At the HSE06@PBE level, an ultrathin sheet of As2Se3 (C2/m, no. 12) (1-layer slab) shows a calculated band gap of 1.24 eV. In experiments on bulk As2Se3 (amorphous), the optical gap is 1.73 eV (optical absorption and reflectivity).

At the HSE06@PBE level, the (11-20) surface of SrCdZnAs2 (strontium cadmium zinc arsenide) (P3m1, no. 156) (6.5 Å thick film) shows a calculated band gap of 1.00 eV.

At the DFT-PBE level, the (110) surface of SrHg intermetallic (Pm-3m, no. 221) (8.5 Å thick film) shows a calculated band gap of 0.00 eV.

According to r²SCAN+D3(BJ)-ATM, HfPtSi (Pnma) has a calculated band gap of 0.00 eV.

At the HSE06@PBE level, the (110) surface of ZnTe (zinc telluride) (10.7 Å thick film) shows a calculated band gap of 2.55 eV. As measured, bulk ZnTe (F-43m) has a band gap of 2.26 eV (298 K).

According to HSEsol, the (010) surface of SnGeSi (Cm) (8.4 Å film, hydrogen-capped) has a calculated band gap of 1.80 eV.

At the DFT-PBEsol level, HfZrGe2O8 (I-4) shows a calculated band gap of 4.04 eV.

According to HSE06@PBE, HPbOBr (Pnma, no. 62) has a calculated band gap of 4.03 eV.

According to DFT-HSE06, the (11-20) surface of HgCd2S2Se (P3m1) (6.3 Å film) has a calculated band gap of 2.28 eV.

According to DFT-PBE, the (110) surface of Ti3MoCo2 intermetallic (Fmm2, no. 42) (6.4 Å thick film) has a calculated band gap of 0.00 eV.

According to HSE06@PBE, SnSi2O6 (C2, no. 5) has a calculated band gap of 5.35 eV.

According to HSE06@PBE, YGaAlN3 (yttrium gallium aluminum nitride) (P21, no. 4) has a calculated band gap of 3.79 eV.